Calculated properties

When BeCN2 (I-42d) (pressure: 3 GPa) is calculated with BLYP, the calculated direct gap Eg,dir is 4.483 eV.

We ran MS-PBEl on chalcopyrite magnesium silicon phosphide (I-42d) (uniaxially strained by +3% along [100]) and found that its ΔE vs. the undeformed cell is 4.832 meV atom⁻¹ and its uniaxial stress σ (positive in tension) is 2.523 GPa.

When CuInBi (P63mc) (cell parameters taken from AuInBi) is calculated with AM05, the DOS within ~0.2 eV of EF is 0.512 states/eV per atom.

When Sr2MgZn (Cmmm) is calculated with r2SCAN, the DOS within ~0.4 eV of EF is 0.758 states/eV per atom.

We ran MACE-MPA-0 (machine-learned potential) on Hf2Ti2CN2 (Imm2) and found that its Hill shear modulus is 137.7 GPa, its E_VRH is 345.4 GPa, its νH is 0.254, its longitudinal wave speed cL in a polycrystal is 6.655 km s⁻¹, its shear sound speed (polycrystalline) is 3.819 km s⁻¹ and its Debye temperature from elastic constants is 545.9 K.

We ran r2SCAN on RbAgS (P63/mmc) and found that its E_f is -0.8 eV per atom.

We ran AM05 on CaCuAgSi2 (I-4m2) (remark: doubtful: it includes the strain energy of another functional's geometry) and found that its E_f is -0.4 eV per atom.

When Ir2CuZn3 (Cmmm) is calculated with SCAN, the calculated Eg is 0.0 eV.

We ran HSE06 on Sc2As (P4/nmm) and found that its bulk modulus is 91 GPa.

We ran PBEsol on CdPbSn2Te4 (P2/m) and found that its Hill shear modulus is 21.73 GPa, its E_VRH is 56.63 GPa, its νH is 0.303, its longitudinal wave speed cL in a polycrystal is 3.259 km s⁻¹, its shear sound speed (polycrystalline) is 1.733 km s⁻¹ and its Debye temperature from elastic constants is 184.3 K.

We ran BEEF-vdW on CdNbAu2 (P4/mmm) and found that its volume per atom is 19 Å^3/atom.

When LaAu3Cu2 (P6/mmm) is calculated with MACE-MPA-0 (machine-learned potential), the bulk modulus is 96 GPa.